Computed values

compound & system & method & remark & QCC C_Q for In-115 [MHz] & EFG asymmetry parameter η \\
\hline
amorphous In-Zn-O with In:Zn = 1:1 & In atom (bonded to 6 O; 2.59 Å from the defect) at interstitial H (charge +1; as a hydroxyl; nearest metals In at 2.6 Å, In at 2.6 Å, In at 2.8 Å, Zn at 2.9 Å and Zn at 3.1 Å) & r2SCAN & such values missed their lab check, which had only other elements; a learned potential made the glass & 132 & 0.84 \\